First-principles data

Calculations on a (110)-oriented body-centered cubic molybdenum surface (slab thickness = 19.8 Å) with optB88-vdW (remark: doubtful: it includes the strain energy of another functional's geometry) yield a surface energy of 3.08 J/m2. In experiments on Mo (Im-3m), the mean surface energy is 1.96 J/m² (solid at melting point).

Calculations on a (111)-oriented manganese metal surface (space group Fm3̄m, #225) (slab thickness = 18.2 Å) with MEAM (force field) yield a surface energy of 1.33 J/m2.

With PET-OMat-S (machine-learned potential), we obtain for the (110) surface of platinum nickel silicide (PtNiSi₂) (space group P4mm, #99) (slab thickness = 6.9 Å) a surface energy of 0.73 J/m2.

Calculations on a (001)-oriented ordered Ge₀.₅Si₀.₅O₂ surface (space group P2/c, #13) (slab thickness = 9.3 Å) with PBE yield a surface energy of 1.17 J/m2.

With PET-MAD-S 1.6 (machine-learned potential), we obtain for a (001)-oriented rock-salt zirconium monocarbide surface (slab thickness = 7.1 Å) a surface energy of 1.84 J/m2. In the lab, ZrC (Fm-3m) shows a mean surface energy of 0.9 J/m².

With rSCAN, we obtain for the (110) surface of Sc-Nb-Ga compound ScNbGa₂ (space group P4/mmm, #123) (slab thickness = 10.2 Å) (remark: doubtful: it includes the strain energy of another functional's geometry) a surface energy of 1.23 J/m2.

Calculations on a (100)-oriented thallium gallium diselenide surface (space group I4/mcm, #140) (slab thickness = 3.9 Å) with MACE-MPA-0 (machine-learned potential) yield a surface energy of 0.17 J/m2.

Calculations on a (100)-oriented orthorhombic magnesium silicon nitride surface (space group Pna2₁, #33) (slab thickness = 13.3 Å) with PET-OMat-S+D3(BJ) (machine-learned potential) yield a surface energy of 2.34 J/m2.

Calculations on the (100) surface of Co-Pd compound Co₃Pd (space group Imm2, #44) (slab thickness = 7.7 Å) with PBEsol yield a surface energy of 2.47 J/m2.

With PBEsol, we obtain for a (112̄0)-oriented SnZnSeTe surface (space group R3m, #160) (slab thickness = 8.1 Å) a surface energy of 0.15 J/m2.

Calculations on a (010)-oriented ordered Mg₀.₅Zn₀.₅O surface (space group Cmmm, #65) (slab thickness = 11.6 Å) with rigid-ion Morse (force field) yield a surface energy of 2.92 J/m2.

With LDA, we obtain for the (010) surface of Zn2CdHg3Te6 (space group Cm) (20.1 Å film) a surface energy of 0.34 J/m2.

Calculations on a (0001)-oriented beta-germanium(IV) nitride surface (slab thickness = 7.8 Å) with PBEsol (remark: doubtful: it includes the strain energy of another functional's geometry) yield a surface energy of 2.16 J/m2.

Calculations on the (112̄0) surface of Y-Ga compound YGa₂ (space group P6/mmm, #191) (slab thickness = 6.3 Å) with optB88-vdW (remark: doubtful: it includes the strain energy of another functional's geometry) yield a surface energy of 1.29 J/m2.

With vdW-DF, we obtain for a (112̄0)-oriented ordered Mg₀.₂₅Zn₀.₇₅O surface (space group P3m1, #156) (slab thickness = 8.1 Å) (remark: doubtful: it includes the strain energy of another functional's geometry) a surface energy of 1.35 J/m2.

With PET-MAD-S 1.6 (machine-learned potential), we obtain for the (11-20) surface of GaAlAsSb (space group P3m1) (6.3 Å film) a surface energy of 0.56 J/m2.

With PBE, we obtain for a (010)-oriented CoNiGeSi surface (space group Pmc2₁, #26) (slab thickness = 11.8 Å) a surface energy of 1.88 J/m2.

Calculations on the (11-20) surface of CoNiAs2 (space group P-3m1) (7.2 Å film) with vdW-DF-C09 (remark: doubtful: it includes the strain energy of another functional's geometry) yield a surface energy of 1.49 J/m2.

Calculations on a (110)-oriented CsCl-type MgAu surface (slab thickness = 4.6 Å) with EAM (force field) yield a surface energy of 0.41 J/m2.

Calculations on the (010) surface of Fe-Co-Ni compound FeCoNi (space group Imm2, #44) (slab thickness = 7.0 Å) with PET-OMat-S (machine-learned potential) yield a surface energy of 2.50 J/m2.

Calculations on a (100)-oriented ordered Sc₀.₈In₀.₂N surface (space group C2/m, #12) (slab thickness = 18.4 Å) with PBEsol yield a surface energy of 3.32 J/m2.

Calculations on a (100)-oriented SiWO₄ surface (space group Cmmm, #65) (slab thickness = 6.4 Å) with PET-OMAD-S (machine-learned potential) yield a surface energy of 1.47 J/m2.

Calculations on the (001) surface of vanadium chromium oxide (VCr₂O₆) (space group P4₂/mnm, #136) (slab thickness = 17.1 Å) with RPBE (remark: doubtful: it includes the strain energy of another functional's geometry) yield a surface energy of 1.09 J/m2.

Calculations on a (100)-oriented monoclinic InGaO₃ surface (space group C2/m, #12) (slab thickness = 19.0 Å) with MACE-MPA-0 (machine-learned potential) yield a surface energy of 0.40 J/m2.

With PBE, we obtain for the (100) surface of YSc2Al2N5 (space group C2/m) (4.6 Å film) a surface energy of 2.64 J/m2.

Calculations on a (101)-oriented tetragonal indium monotelluride surface (slab thickness = 8.3 Å) with PBE yield a surface energy of 0.30 J/m2.

Calculations on a (112̄0)-oriented silicon dicarbide surface (space group P3̄m1, #164) (slab thickness = 4.4 Å) with non-SCC DFTB (tight binding) yield a surface energy of 2.09 J/m2.

Calculations on the (001) surface of tantalum niobium carbide (Ta₂NbC₃) (space group Immm, #71) (slab thickness = 9.4 Å) with PET-MAD-S 1.6 (machine-learned potential) yield a surface energy of 3.59 J/m2.

Calculations on a (100)-oriented ordered Sn₀.₅Si₀.₅O₂ surface (space group P4̄2₁m, #113) (slab thickness = 4.5 Å) with MACE-MPA-0 (machine-learned potential) yield a surface energy of 0.33 J/m2.

With PET-OMAD-S (machine-learned potential), we obtain for a (110)-oriented zircon-type ZrSiO₄ surface (slab thickness = 4.7 Å) a surface energy of 1.27 J/m2.

With WC, we obtain for the (0001) surface of Rh3Si2 (space group P-3m1) (5.0 Å film) (remark: doubtful: it includes the strain energy of another functional's geometry) a surface energy of 1.89 J/m2.

With SevenNet-l3i5 (machine-learned potential), we obtain for the (010) surface of barium aluminum arsenide (Ba₂AlAs) (space group Amm2, #38) (slab thickness = 12.7 Å) a surface energy of 0.36 J/m2.